DFT results

When Ti₂CSn in Ama2 is calculated with DFT-PBEsol, the density of electronic states g(E) within roughly 0.2 eV on either side of the Fermi level is 0.831 states/eV per atom.
When Ni₉FeZr₂ in P4/mmm is calculated with DFT-PBEsol, the E_f is -0.32 eV atom⁻¹.